Calculations on BuSH adsorbed on 4H-SiC(0001), with one OH on each top Si atom (coverage 1.02 × 10¹⁴ cm⁻², molecular state) with HSE06-D3//r2SCAN+rVV10 (remark: not checked against measurements; an idealized termination) yield an energy of adsorption, negative when adsorption is favorable of -0.54 eV.
With optB88-vdW//rev-vdW-DF2, we obtain for C2H4 on Al/Ni-terminated NiAl(110) with 4.3 preadsorbed CN per nm² (slab area 0.94 × 10⁻¹⁴ cm² per cell) (remark: the same calculation in rev-vdW-DF2 missed its lab check on clean surfaces; the search may have missed a lower arrangement of the layer) an Ead (negative = bound) of -0.62 eV and an E_ads − E_ads(clean surface), positive if weaker of -0.18 eV.